* (H$_{3}$O)$_{4}$K$_{3}$Li(SO$_{4}$)$_{4}$ (P1, triclinic): r2SCAN+rVV10 density 2.29 g/cm³, energy above competing phases 23 meV/atom, cohesive energy 4.03 eV/atom
* TaCoGe (Pnma, orthorhombic): DFT-PBE energy of formation -0.42 eV per atom